Within HSE06 hybrid DFT, MnSiO3 (space group C2/c) is found to have a theoretical electronic band gap of 4.2 eV.
Y3BiO6 (space group R-3) was studied in derived from HSE06, and from the study of self-trapping (r2SCAN, with the carrier's self-interaction removed), with any spin-orbit correction, where its theoretical band gap (including any spin-orbit correction) minus the self-trapped hole level depth equals 1.63 eV.
Within r2SCAN+rVV10, YZr2Sn (space group Cmcm) is found to have a shear modulus of 48 GPa and a Young's modulus E of 120 GPa.
Within r2SCAN+rVV10, Au8Sn3 (space group C2/m) is found to have a compression modulus of 108 GPa.
the (100) CaMnO3 surface (space group Pnma) was studied in band alignment (HSE06, as a correction to r2SCAN), where its HSE06 CBO vs. InP equals -0.84 eV, its HSE06 valence band offset (hole barrier) from InP equals 2.07 eV and its limiting band-offset barrier for carriers from InP at the most stable face (HSE06) equals -0.84 eV.
the (01-3) Ta7Nb8PtC16 surface (space group P-1) was studied in r2SCAN meta-GGA, where its E_surf equals 1.4 J/m2.
the (111) BaCuO2 surface (space group Cmcm) was studied in r2SCAN meta-GGA, where its E_surf equals 0.8 J/m2.
Rb2CuTaS4 (space group Fddd) was studied in r2SCAN meta-GGA, where its density ρ equals 3.95 g/cm3, its formation energy with respect to competing phases equals -13 meV atom⁻¹ and its atomisation energy per atom equals 4.43 eV/atom.
Within r2SCAN meta-GGA, Mn6ZnGaN2 (space group P4/mmm) is found to have a density ρ of 6.54 g/cm3, a formation energy with respect to competing phases of -12 meV atom⁻¹, an atomisation energy per atom of 3.72 eV/atom and a density of states at the Fermi energy of 0.46 per eV per atom.
Within r2SCAN meta-GGA, LaGaTe2 (space group R-3m) is found to have a net magnetization of 0.0 μB/atom.
Within r2SCAN meta-GGA, wolframite-type MgMoO4 (element: O) is found to have a formation energy of a surface O vacancy of 4.78 eV.
The (011) surface of Zr3TaN2 (space group Cmcm) was studied in r2SCAN meta-GGA, where its workfunction equals 3.9 eV.
Ba8SrAu4ReO16 (space group Pm) was studied in r2SCAN meta-GGA, where its density ρ equals 7.07 g/cm3, its formation energy with respect to competing phases equals 116 meV atom⁻¹ and its atomisation energy per atom equals 4.89 eV/atom.
Within r2SCAN+rVV10, Zn2GeO4 (space group Pnma) is found to have a net magnetization of 0.0 μB/atom.
K2HfSe3 (space group Cmc21) was studied in r2SCAN+rVV10, where its density ρ equals 4.33 g/cm3, its formation energy with respect to competing phases equals 22 meV atom⁻¹ and its atomisation energy per atom equals 4.33 eV/atom.
Within r2SCAN meta-GGA, the (111) Mn3ZnN antiperovskite surface is found to have an E_surf of 1.7 J/m2.
LiBiS2 (space group R-3m) was studied in G0W0 from r2SCAN (with r2SCAN's spin-orbit coupling added), where its theoretical smallest direct gap from G0W0 with spin-orbit coupling equals 1.43 eV and its theoretical energy difference between the lowest direct and fundamental quasiparticle gaps (G₀W₀ including spin–orbit coupling) equals 0.00 eV.
Within DFT (PBEsol), Ba4Ni2Zn (space group P-3m1) is found to have a theoretical electronic band gap of 0.0 eV.
Within r2SCAN+rVV10, Zn3Te2Se (space group Cc) is found to have an E_form of -0.6 eV/atom.
Within r2SCAN+U, La16CdNi7Ir8O48 (space group P-1) (remark: the magnetic order is undecided) is found to have a net magnetization of 0.0 μB/atom.
BaGdO2 (space group R-3m) was studied in r2SCAN meta-GGA, where its net magnetization equals 0.0 μB/atom.
chalcopyrite BeGeAs2 was studied in HSE06+D3, where its E_form equals -0.2 eV/atom.
Sb3AsTe6 (space group P21/m) was studied in HSE06 hybrid DFT, where its theoretical minimum direct energy gap equals 0.47 eV and its theoretical band gap with SOC equals 0.30 eV.
Within r2SCAN meta-GGA, the (221) GdPd3 surface (space group Pm-3m) is found to have an E_surf of 1.6 J/m2.